First-principles data

[r2SCAN+rVV10] SnAsSe3 (P63mc, no. 186) (remark: metallic, and in good metals electrons carry most of the heat): Pugh's ratio B/G = 2.36, longitudinal sound velocity = 3.30 km s⁻¹, vt = 1.72 km s⁻¹, mean sound speed = 1.92 km s⁻¹, Debye temperature θD = 197 K, minimum lattice thermal conductivity = 0.44 W m⁻¹ K⁻¹
[r²SCAN] CuIrCoSi (F-43m, no. 216) (remark: metallic, and in good metals electrons carry most of the heat): Pugh's ratio B/G = 2.95, longitudinal sound velocity = 5.27 km s⁻¹, vt = 2.54 km s⁻¹, mean sound speed = 2.86 km s⁻¹, Debye temperature θD = 372 K, minimum lattice thermal conductivity = 1.1 W m⁻¹ K⁻¹